Calculations on amorphous Co65B35 with DFT-r2SCAN (remark: a learned potential made the glass) yield a harmonic heat capacity (500 K) of 0.543 J/(g K) and a harmonic heat capacity (600 K) of 0.557 J/(g K).